Ca5(BO3)3F (#8) / HSE06 hybrid DFT / calculated energy band gap 6.04 eV
copper iron fluoride (Cu2FeF6) (#14) / r2SCAN+U / calculated energy band gap 0.36 eV
manganese iron oxide (Mn2Fe2O7) (#227) / HSE06 hybrid DFT / calculated energy band gap 2.25 eV
nickel aluminum oxide (Ni2Al2O5) (#12) / r2SCAN+U / calculated energy band gap 2.76 eV
ilmenite MnIrO3 / r2SCAN+U / calculated energy band gap 0.00 eV
potassium barium mercury antimonide (KBaHgSb) (#129) / HSE06 hybrid DFT / calculated energy band gap 1.23 eV
platinum germanide (PtGe3) (#204) / r2SCAN meta-GGA / calculated energy band gap 0.00 eV
zinc manganese oxide (ZnMnO2) (#122) / r2SCAN+U / calculated energy band gap 1.17 eV
potassium osmium beryllium hydride (KOsBeH7) (#1) / r2SCAN meta-GGA / calculated energy band gap 4.17 eV
Ba4Mn2TaSbO11F (#8) / HSE06 hybrid DFT / calculated energy band gap 1.46 eV
AsSe2 (#4) / DD-RSH-CAM with spin-orbit coupling / calculated energy band gap 1.38 eV
double perovskite LiNd2OsO6 / HSE06 hybrid DFT (remark: 4f levels left out) / calculated energy band gap 2.42 eV
LaTm3Se3S3 (#199) / HSE06 hybrid DFT (remark: 4f levels left out) / calculated energy band gap 2.85 eV
Ca2Sn (Pnma) / HSE06 hybrid DFT / calculated energy band gap 0.39 eV; vs expt.: band gap 0.9 eV (298 K, from conductivity slope or optical absorption edge, not stated which)
lithium barium copper telluride (Li3BaCuTe3) (#25) / r2SCAN+rVV10 / calculated energy band gap 1.08 eV
KSrHfNbO6 (#216) / HSE06 hybrid DFT / calculated energy band gap 3.95 eV
CdAlSbSe (#29) / HSE06 hybrid DFT / calculated energy band gap 1.67 eV
yttrium copper oxide (Y2CuO4) (#139) / r2SCAN+U / calculated energy band gap 1.03 eV
aluminum silicide (Al4Si3) (#123) / r2SCAN meta-GGA / calculated energy band gap 0.00 eV
BaSb2Te4 (P21/c) / HSEsol / calculated energy band gap 0.83 eV
Sc6Ge (C2/m) / r2SCAN meta-GGA / calculated energy band gap 0.00 eV
nickel titanium telluride (NiTiTe4) (#164) / r2SCAN+rVV10 / calculated energy band gap 0.00 eV
radium bismuth oxide (RaBiO3) (#146) / HSE06 hybrid DFT / calculated energy band gap 2.70 eV
rhombohedral GeSe (R3m) / HSE06 hybrid DFT / calculated energy band gap 0.65 eV; vs expt.: GeSe (orthorhombic distorted rocksalt, Pnma): band gap 1.1 eV